## intermetallic MgAg7 (Fm-3m, cubic)
r2SCAN results
ε2^inter(3 eV): 1.9
ε2^inter(5 eV): 3.9

## lead selenide Pb6Se5 (C2/m, monoclinic)
r2SCAN+rVV10 results
ε2^inter(0.5 eV): 28
ε2^inter(0.75 eV): 29
ε2^inter(1 eV): 26
ε2^inter(1.25 eV): 17
ε2^inter(1.5 eV): 12
ε2^inter(2 eV): 15

## scandium cobalt platinum carbide Sc2CoPtC (P4/mmm, tetragonal)
r2SCAN results
ε2^inter(3 eV): 10
ε2^inter(5 eV): 8.7

## LaFeAl5 (P4/mmm)
r2SCAN results
ε2^inter(3 eV): 18
ε2^inter(5 eV): 8.8

## tantalum nitride Ta2N (P-31m, trigonal)
r2SCAN results
ε2^inter(3 eV): 20
ε2^inter(5 eV): 11

## Ba3AlSb2O9 (P-3m1)
r2SCAN results
ε2^inter(3 eV): 0.23
ε2^inter(5 eV): 1.6

## hafnium titanium tantalum nitride Hf3Ti4TaN8 (R-3m, rhombohedral)
r2SCAN results
ε2^inter(3 eV): 2.2
ε2^inter(5 eV): 4.4

## calcium indium germanide CaInGe (C2/m, monoclinic)
r2SCAN results
ε2^inter(0.5 eV): 17
ε2^inter(0.75 eV): 17
ε2^inter(1 eV): 16
ε2^inter(1.25 eV): 24
ε2^inter(1.5 eV): 31
ε2^inter(2 eV): 27

## intermetallic MgPd5Au2 (Pbam, orthorhombic)
r2SCAN results
ε2^inter(3 eV): 11
ε2^inter(5 eV): 4.9

## intermetallic VMnCo2 (Fm-3m, cubic)
r2SCAN results
ε2^inter(0.5 eV): 26
ε2^inter(0.75 eV): 27
ε2^inter(1 eV): 16
ε2^inter(1.25 eV): 24
ε2^inter(1.5 eV): 33
ε2^inter(2 eV): 39

## strontium palladium gold arsenide Sr2Pd4AuAs3 (P-4m2, tetragonal)
r2SCAN results
ε2^inter(0.5 eV): 46
ε2^inter(0.75 eV): 33
ε2^inter(1 eV): 24
ε2^inter(1.25 eV): 16
ε2^inter(1.5 eV): 13
ε2^inter(2 eV): 13

## AlGa2Ge2PtSc3 (Amm2, orthorhombic)
r2SCAN results
ε2^inter(0.5 eV): 30
ε2^inter(0.75 eV): 17
ε2^inter(1 eV): 19
ε2^inter(1.25 eV): 22
ε2^inter(1.5 eV): 20
ε2^inter(2 eV): 21

## MgAu8Sn2 (Immm)
r2SCAN results
ε2^inter(3 eV): 7.5
ε2^inter(5 eV): 4.8

## intermetallic YScMgAg (P4mm, tetragonal)
r2SCAN results
ε2^inter(0.5 eV): 64
ε2^inter(0.75 eV): 39
ε2^inter(1 eV): 27
ε2^inter(1.25 eV): 18
ε2^inter(1.5 eV): 15
ε2^inter(2 eV): 14

## intermetallic CaY2Mg (P4/mmm, tetragonal)
r2SCAN results
ε2^inter(0.5 eV): 74
ε2^inter(0.75 eV): 46
ε2^inter(1 eV): 31
ε2^inter(1.25 eV): 25
ε2^inter(1.5 eV): 21
ε2^inter(2 eV): 13

## Au4Al3Sn (Pmm2)
r2SCAN results
ε2^inter(3 eV): 13
ε2^inter(5 eV): 4.1

## intermetallic Sm9Ga4 (I4/m, tetragonal)
r2SCAN results
ε2^inter(0.5 eV): 61
ε2^inter(0.75 eV): 32
ε2^inter(1 eV): 30
ε2^inter(1.25 eV): 27
ε2^inter(1.5 eV): 29
ε2^inter(2 eV): 22

## manganese palladium sulfide Mn5PdS8 (F-43m, cubic)
r2SCAN results
ε2^inter(3 eV): 9.1
ε2^inter(5 eV): 5.2

## intermetallic LaMgRu (P-62m, hexagonal)
r2SCAN results
ε2^inter(0.5 eV): 67
ε2^inter(0.75 eV): 57
ε2^inter(1 eV): 52
ε2^inter(1.25 eV): 43
ε2^inter(1.5 eV): 37
ε2^inter(2 eV): 28

## intermetallic AuIn (Cmcm, orthorhombic)
r2SCAN results
ε2^inter(3 eV): 6.7
ε2^inter(5 eV): 3.4

## intermetallic Fe6CoPd (R-3m, rhombohedral)
r2SCAN results
ε2^inter(0.5 eV): 38
ε2^inter(0.75 eV): 57
ε2^inter(1 eV): 44
ε2^inter(1.25 eV): 29
ε2^inter(1.5 eV): 24
ε2^inter(2 eV): 20

## thulium scandium indium telluride TmScIn2Te4 (P2/m, monoclinic)
r2SCAN+rVV10 results
ε2^inter(0.5 eV): 0.11
ε2^inter(0.75 eV): 0.22
ε2^inter(1 eV): 0.45
ε2^inter(1.25 eV): 0.95
ε2^inter(1.5 eV): 2.8
ε2^inter(2 eV): 5.1

## intermetallic BaSrCa2Pt (P4/mmm, tetragonal)
r2SCAN results
ε2^inter(3 eV): 4.7
ε2^inter(5 eV): 2.6

## intermetallic ScCoPtGa (F-43m, cubic)
r2SCAN results
ε2^inter(3 eV): 12
ε2^inter(5 eV): 11

## intermetallic YRuIn (P-62m, hexagonal)
r2SCAN results
ε2^inter(0.5 eV): 89
ε2^inter(0.75 eV): 64
ε2^inter(1 eV): 56
ε2^inter(1.25 eV): 42
ε2^inter(1.5 eV): 29
ε2^inter(2 eV): 21

## intermetallic Ti5Mn (P4/mmm, tetragonal)
r2SCAN results
ε2^inter(0.5 eV): 100
ε2^inter(0.75 eV): 58
ε2^inter(1 eV): 39
ε2^inter(1.25 eV): 27
ε2^inter(1.5 eV): 21
ε2^inter(2 eV): 20

## intermetallic Sc2Zn5Sn (Cmcm, orthorhombic)
r2SCAN results
ε2^inter(0.5 eV): 53
ε2^inter(0.75 eV): 49
ε2^inter(1 eV): 45
ε2^inter(1.25 eV): 36
ε2^inter(1.5 eV): 33
ε2^inter(2 eV): 18

## tantalum niobium carbide TaNb4C4 (I4/m, tetragonal)
r2SCAN results
ε2^inter(3 eV): 16
ε2^inter(5 eV): 11

## yttrium gold tin silicide Y3Au4Sn2Si2 (Immm, orthorhombic)
r2SCAN results
ε2^inter(0.5 eV): 35
ε2^inter(0.75 eV): 31
ε2^inter(1 eV): 34
ε2^inter(1.25 eV): 29
ε2^inter(1.5 eV): 26
ε2^inter(2 eV): 23

## lanthanum phosphide LaP (P6_3/mmc, hexagonal)
r2SCAN+rVV10 results
ε2^inter(3 eV): 7.9
ε2^inter(5 eV): 8.5

## WC-type NV
r2SCAN results
ε2^inter(3 eV): 26
ε2^inter(5 eV): 12

## Sc6Rh5Sn (Immm)
r2SCAN results
ε2^inter(0.5 eV): 144
ε2^inter(0.75 eV): 58
ε2^inter(1 eV): 27
ε2^inter(1.25 eV): 16
ε2^inter(1.5 eV): 12
ε2^inter(2 eV): 7.0